First-principles data

Within r2SCAN+rVV10, the reaction O-H* + RuO4 → O-RuO3(OH)* at a full inhibitor layer of HCOOH (bound by HCOOH + OH* → CHO2* + H2O; 4.1 per nm²), less one molecule per cell, on non-crystalline SiO2 with 4.1 surface OH groups per square nanometer (1.45 nm² cell) (remark: one patch of a glass that a learned potential made; the slab has a lower form) is found to have a shorter of the two H-O distances involved in the reaction at the transition state of 1.07 Å, a longer reacting H-O distance at the transition state of 1.45 Å and a d(Ru–O) of the reacting pair at the TS of 2.35 Å.